DFT results

Calculations on CsCl-type IrAl (-1.5% equibiaxial strain in (001)) with DFT (PBEsol) yield a ρλ along the c-axis of 10.79 10⁻¹⁶ Ω m², a strain energy per atom of 5.245 meV atom⁻¹ and an average in-plane stress (tensile positive) of -3.818 GPa.